Calculations on the a-Ge0.5Ta0.5O1.37N0.59/4H-SiC interface with r2SCAN (remark: a learned potential made the glass) yield an insulator density of 5.952 g/cm³ and an insulator's optical permittivity of 4.068.
With r2SCAN+rVV10 with HSE06 band edges, we obtain for Dy2O2Te (101) (I4/mmm) grown on YOF (0001) (R-3m) (remark: 4f levels left out) a valence offset (film less substrate) of 4.30 eV and a conduction offset (film less substrate) of -0.69 eV.